When an O atom (neighbours Ga at 1.86 Å (which has 4 O), Zn at 1.92 Å (4 O), In at 2.15 Å (5 O); 2.91 Å from the defect) at an O vacancy (charge 0; the missing O was bonded to 3 In; nearest metals In at 1.7 Å, In at 2.0 Å, In at 2.3 Å, Ga at 3.0 Å and Ga at 3.5 Å) in non-crystalline In–Ga–Zn oxide with [In]:[Ga]:[Zn] = 3:2:1 is calculated with r2SCAN ΔSCF (remark: not checked against measurements; a learned potential made the glass), the core-level O 1s binding-energy shift (relative to its element's mean in the defect-free film) is 0.04 eV.
We ran DD-RSH-CAM on La on Ge's site in rutile GeO2 (P42/mnm) (remark: a charge may not be stable; this method missed its lab check on levels) and found that its emission width at 300 K (electron capture at charge 0) is 0.86 eV.